First-principles data

According to optB88-vdW//rev-vdW-DF2, the elementary step SiF3* → SiF2* + F* on Si-terminated MoSi2(10-11) (hexagonal phase) (remark: the same calculation in rev-vdW-DF2 missed its lab check) has an activation barrier from the adsorbed reactant of 0.08 eV.
According to optB88-vdW//rev-vdW-DF2, the surface reaction Ta(NH3)I2(ads) → Ta(NH2)(HI)I(ads) on N-terminated ε-TaN(10-11) (remark: the same calculation in rev-vdW-DF2 missed its lab check; the barrier may be far too high, as the path may not begin at the reactant's lowest pose; only an estimate, as no saddle converged) has an activation barrier from the adsorbed reactant of 1.98 eV.
According to RPBE//rev-vdW-DF2, SiF3* → SiF2* + F* on C49 TiSi2(021) (Si-terminated, a < c < b setting) has an activation barrier from the adsorbed reactant of 0.79 eV.
According to optB88-vdW//rev-vdW-DF2, scission of surface-bound Ru(CO)3 into surface-bound Ru(CO)2 and CO on Ru(10-11) (remark: the same calculation in rev-vdW-DF2 missed its lab check; a ligand is bound by another atom than usual; the barrier may be too low, as DFT didn't follow the whole path; an earlier saddle may be higher) has an activation barrier from the adsorbed reactant of 0.00 eV.
According to rev-vdW-DF2, the reaction cyclo[C(CHC)CCHCHCH]* → cyclo[CCCHCHCH]* + CHC* on Al-terminated RuAl(100) (remark: this method missed its lab check) has an activation barrier from the adsorbed reactant of 1.32 eV.
According to RPBE//rev-vdW-DF2, the splitting of Ni(CO)4* into Ni(CO)3* and CO* on the (010) face of NiSi terminated by nickel and silicon (b the shortest axis, c the longest) (remark: it probably has a faster way to split) has an activation barrier from the adsorbed reactant of 0.18 eV and an energy of the transition state relative to the gas-phase reactant of 0.19 eV.
According to optB88-vdW//rev-vdW-DF2, scission of surface-bound SiI2CH3 into surface-bound CH3 and SiI2 on Cu(111) (remark: the same calculation in rev-vdW-DF2 missed its lab check; the barrier may be too low, as DFT didn't follow the whole path) has an activation barrier from the adsorbed reactant of 1.43 eV.
At the r2SCAN+rVV10//rev-vdW-DF2 level, the dissociation of Al(acac)Cl2* into AlCl2* and acac* on Al/Ni-terminated NiAl(110) (acac: acetylacetonate) (remark: the same calculation in rev-vdW-DF2 missed its lab check) shows an activation barrier from the adsorbed reactant of 0.77 eV and an energy of the transition state relative to the gas-phase reactant of -0.37 eV.
According to r2SCAN+rVV10//rev-vdW-DF2, the surface dissociation step B2(ad) → 2 B(ad) on molybdenum(110) (remark: the same calculation in rev-vdW-DF2 missed its lab check; the saddle has no imaginary mode on a rigid slab) has an activation barrier from the adsorbed reactant of 0.47 eV.
According to rev-vdW-DF2, cyclo[CCCCHCHCH](ads) → CCHCHCHCC(ads) on Rh(211) (remark: this method missed its lab check; the barrier may be too low, as DFT didn't follow the whole path) has an activation barrier from the adsorbed reactant of 0.52 eV.
At the RPBE//rev-vdW-DF2 level, the reaction MoCpN* → Mo(Cp)* + N* on Mo/N-terminated β-Mo2N(001) shows an activation barrier from the adsorbed reactant of 0.48 eV.
According to RPBE//rev-vdW-DF2, H elimination from cyclo[CCH2CCHCHCHCHCH]* to give cyclo[CCCH2CCHCHCHCH]* + H* on the Si-terminated (011) face of PtSi (b < a < c) has an activation barrier from the adsorbed reactant of 1.50 eV.
At the optB88-vdW//rev-vdW-DF2 level, the reaction Ir(Me-amd)(CO)* → Ir(CO)* + Me-amd* on Ir(111) (Me-amd: N,N'-dimethylacetamidinate) (remark: the same calculation in rev-vdW-DF2 missed its lab check) shows an activation barrier from the adsorbed reactant of 0.19 eV.
At the rev-vdW-DF2 level, CH2CHCH* decomposition to C2H2* + CH2* on an Si-terminated IrSi(011) slab with axes labelled so that b < a < c (remark: this method missed its lab check) shows an activation barrier from the adsorbed reactant of 1.49 eV.
According to RPBE//rev-vdW-DF2, dissociation of adsorbed HCO into CO* and H* on Al-terminated Al3Ta(110) has an activation barrier from the adsorbed reactant of 1.00 eV.
According to RPBE//rev-vdW-DF2, the elementary step Ir(PF3)4* → Ir(PF3)3* + PF3* on IrAl(110) with mixed Al/Ir termination (remark: the saddle is mainly another motion than the bond's breaking) has an activation barrier from the adsorbed reactant of 0.11 eV.
According to r2SCAN+rVV10//rev-vdW-DF2, the reaction SiICH2CHCH2* → CH2CHCH2* + SiI* on Ni-terminated δ-Ni2Si(100) (axes b < a < c) (remark: the same calculation in rev-vdW-DF2 missed its lab check; the saddle has no imaginary mode on a rigid slab; an earlier saddle may be higher) has an activation barrier from the adsorbed reactant of 0.87 eV.
According to RPBE//rev-vdW-DF2, ScI3* dissociation to ScI2* + I* on the Al3Sc(111) surface exposing both Al and Sc has an activation barrier from the adsorbed reactant of 0.66 eV and an energy of the transition state relative to the gas-phase reactant of -1.55 eV.
At the optB88-vdW//rev-vdW-DF2 level, the reaction Si2* → 2 Si* on Si-terminated CoSi2(111) (remark: the same calculation in rev-vdW-DF2 missed its lab check) shows an activation barrier from the adsorbed reactant of 0.24 eV.
At the RPBE//rev-vdW-DF2 level, the reaction N(CH3)2* → CH3NCH2* + H* on Al-terminated γ-TiAl(110) shows an activation barrier from the adsorbed reactant of 1.42 eV.
At the RPBE//rev-vdW-DF2 level, dissociation of adsorbed SiF2CH3 into SiFCH3* and F* on Si-terminated Mo3Si(110) shows an activation barrier from the adsorbed reactant of 0.36 eV.
At the rev-vdW-DF2 level, dissociation of adsorbed SiH2F into SiH2* and F* on Si-terminated TaSi2(10-12) (remark: this method missed its lab check; the surface itself rearranges) shows an activation barrier from the adsorbed reactant of 0.24 eV.
At the r2SCAN+rVV10//rev-vdW-DF2 level, CH3CH(CH2)CH3 transfer from adsorbed Al(CH3CH(CH2)CH3)Cl to the Al/Rh-terminated RhAl(110) surface leaving adsorbed AlCl (remark: the same calculation in rev-vdW-DF2 missed its lab check) shows an activation barrier from the adsorbed reactant of 0.34 eV.
At the rev-vdW-DF2 level, the transfer of one CH3CH(CH3)O group from adsorbed Ti(CH3CH(CH3)O)4 to the Al-terminated Al3Ti(110) surface to leave adsorbed Ti(CH3CH(CH3)O)3 (remark: this method missed its lab check) shows an activation barrier from the adsorbed reactant of 0.76 eV and an energy of the transition state relative to the gas-phase reactant of -2.44 eV.
According to r2SCAN+rVV10//rev-vdW-DF2, the surface reaction cyclo[C(CH2CH3)(O)CHCHCHCH](ads) → EtCp(ads) + O(ads) on Ni(111) (remark: the same calculation in rev-vdW-DF2 missed its lab check) has an activation barrier from the adsorbed reactant of 0.39 eV.